Q: What does MACE-MPA-0 (machine-learned potential) give for LaAg2Zn [R-3m]?
A: The Voigt–Reuss–Hill shear modulus is 22.91 GPa, the Young's modulus E in the Hill approximation is 61.55 GPa, the elastic stiffness coefficient c11 is 99.14 GPa, the elastic stiffness coefficient c12 is 49.84 GPa, the elastic stiffness coefficient c13 is 51.23 GPa and the elastic stiffness coefficient c33 is 87.23 GPa.

Q: What does MACE-MPA-0 (machine-learned potential) give for cubic K2TaRuO6 [Fm-3m]?
A: The Voigt–Reuss–Hill shear modulus is 85.51 GPa, the Young's modulus E in the Hill approximation is 218.9 GPa, the elastic stiffness coefficient c11 is 322.9 GPa, the elastic stiffness coefficient c12 is 87.66 GPa, the elastic stiffness coefficient c44 is 68.94 GPa and the ν_VRH is 0.280.

Task: estimate the SevenNet-l3i5 (machine-learned potential) result for hexagonal Ta4Ti3 [P6/mmm].
Answer: Voigt–Reuss–Hill shear modulus 32.44 GPa, Young's modulus E in the Hill approximation 91.49 GPa, elastic stiffness coefficient c11 218.0 GPa, elastic stiffness coefficient c12 156.3 GPa, elastic stiffness coefficient c13 148.8 GPa and elastic stiffness coefficient c33 192.4 GPa

Q: What does PET-OMat-S (machine-learned potential) give for orthorhombic GeTa3C3Sn [Amm2]?
A: The Voigt–Reuss–Hill shear modulus is 30.66 GPa, the Young's modulus E in the Hill approximation is 84.57 GPa, the ν_VRH is 0.379, the v_L (polycrystal) is 4.113 km/s, the polycrystalline shear wave velocity is 1.816 km/s and the elastic-constant Debye temperature T_D is 236.4 K.

Q: What does DFT-PBEsol give for Rb2LiBi [Cmcm]?
A: The Voigt–Reuss–Hill shear modulus is 6.59 GPa, the Young's modulus E in the Hill approximation is 16.86 GPa, the ν_VRH is 0.279, the v_L (polycrystal) is 2.317 km/s and the polycrystalline shear wave velocity is 1.283 km/s.

Q: What does rVV10 give for trigonal HfPt2S5Se [P3m1]?
A: The Voigt–Reuss–Hill shear modulus is 29.00 GPa, the Young's modulus E in the Hill approximation is 71.99 GPa, the elastic stiffness coefficient c11 is 157.5 GPa, the elastic stiffness coefficient c12 is 42.44 GPa, the elastic stiffness coefficient c13 is 20.74 GPa and the elastic stiffness coefficient c33 is 37.99 GPa.

Task: estimate the MACE-MPA-0 (machine-learned potential) result for MgCd4S2Te3 [R3m].
Answer: Voigt–Reuss–Hill shear modulus 13.74 GPa, Young's modulus E in the Hill approximation 36.92 GPa, elastic stiffness coefficient c11 61.09 GPa, elastic stiffness coefficient c12 28.94 GPa, elastic stiffness coefficient c13 25.72 GPa and elastic stiffness coefficient c33 70.85 GPa

Task: estimate the PET-MAD-S 1.6 (machine-learned potential) result for CaAg2InS4 [I-42m].
Answer: Voigt–Reuss–Hill shear modulus 16.02 GPa, Young's modulus E in the Hill approximation 43.81 GPa, elastic stiffness coefficient c11 112.6 GPa, elastic stiffness coefficient c12 58.17 GPa, elastic stiffness coefficient c13 26.50 GPa and elastic stiffness coefficient c33 73.11 GPa

Q: What does HISS give for cubic Ag3AsSe4 [P-43m]?
A: The Voigt–Reuss–Hill shear modulus is 12.20 GPa, the Young's modulus E in the Hill approximation is 33.62 GPa, the elastic stiffness coefficient c11 is 56.79 GPa, the elastic stiffness coefficient c12 is 40.34 GPa, the elastic stiffness coefficient c44 is 15.90 GPa and the ν_VRH is 0.378.

Task: estimate the SevenNet-l3i5 (machine-learned potential) result for triclinic Pd3Nb2O8 [P-1].
Answer: Voigt–Reuss–Hill shear modulus 26.69 GPa, Young's modulus E in the Hill approximation 70.08 GPa, ν_VRH 0.313, v_L (polycrystal) 4.079 km/s, polycrystalline shear wave velocity 2.129 km/s and elastic-constant Debye temperature T_D 296.2 K

Task: estimate the DFT-PBEsol result for K2HfCl4Br2 [I4/m].
Answer: Voigt–Reuss–Hill shear modulus 5.65 GPa, Young's modulus E in the Hill approximation 14.45 GPa, elastic stiffness coefficient c11 17.62 GPa, elastic stiffness coefficient c12 4.62 GPa and elastic stiffness coefficient c13 8.42 GPa

Q: What does PET-MAD-S 1.6 (machine-learned potential) give for tetragonal Ca2TeF2 [I4/mmm]?
A: The Voigt–Reuss–Hill shear modulus is 34.45 GPa, the Young's modulus E in the Hill approximation is 86.05 GPa, the elastic stiffness coefficient c11 is 146.1 GPa, the elastic stiffness coefficient c12 is 3.10 GPa, the elastic stiffness coefficient c13 is 28.92 GPa and the elastic stiffness coefficient c33 is 101.7 GPa.